DFT results

| compound | space group | system | functional | remark | surface energy σ [J/m²] | lab value |
|---|---|---|---|---|---|---|
| Mg2Sn3O8 | C2/m | (100) surface, 14.8 Å film | rigid-ion Morse (force field) | - | 0.60 | - |
| Mg3Cd | P63/mmc | (10-11) surface, 3.7 Å film | CHGNet 0.3.0 (machine-learned potential) | - | 0.46 | - |
| Ga$_{3}$P$_{2}$As | Imm2, No. 44 | (010) slab, 5.8 Å film | GGA-PBEsol | - | 0.91 | - |
| Al$_{2}$Zn | Immm, No. 71 | (001) slab, 4.2 Å film | PBE+D3 | doubtful: it includes the strain energy of another functional's geometry | 1.24 | - |
| orthorhombic W$_{2}$C | - | (001) slab, 5.2 Å film | PET-OMat-S (machine-learned potential) | - | 2.98 | - |
| rocksalt InTe | - | (001) slab, 15.7 Å film | PW91 | doubtful: it includes the strain energy of another functional's geometry | 0.20 | - |
| Ti$_{4}$CN$_{3}$ | P4/mmm, No. 123 | (110) slab, 8.5 Å film | r²SCAN | doubtful: it includes the strain energy of another functional's geometry | 1.48 | - |
| AlCoRuTa | P4mm, No. 99 | (110) slab, 8.8 Å film | GGA-PBE | - | 1.90 | - |
| VTaO$_{5}$ | P2$_{1}$/m, No. 11 | (010) slab, 5.6 Å film | r²SCAN+rVV10 | - | 0.75 | - |
| rutile-type SiO$_{2}$ | - | (110) slab, 11.9 Å film | non-SCC DFTB (tight binding) | - | 0.66 | SiO2 (amorphous, fused silica): mean surface energy = 0.3 J/m² (approximate, solid-vapour) |
| NiLaBN | P4/nmm, No. 129 | (100) slab, 7.5 Å film | r²SCAN | doubtful: it includes the strain energy of another functional's geometry | 1.67 | - |
| VNbO$_{5}$ | Pmn2$_{1}$, No. 31 | (100) slab, 3.7 Å film | SevenNet-l3i5 (machine-learned potential) | - | 0.45 | - |
| rock-salt CsBr | Fm-3m | (001) surface, 14.4 Å film | MACE-MPA-0 (machine-learned potential) | - | 0.09 | - |
| ZrHfO$_{4}$ | I4$_{1}$/a, No. 88 | (110) slab, 5.4 Å film | vdW-DF-cx | doubtful: it includes the strain energy of another functional's geometry | 2.02 | - |
| lautite (CuAsS) | - | (100) slab, 11.2 Å film | PBE+D3 | doubtful: it includes the strain energy of another functional's geometry | 0.74 | - |
| CuAu-type PtNi | - | (110) slab, 7.7 Å film | PET-OMat-S (machine-learned potential) | - | 2.13 | - |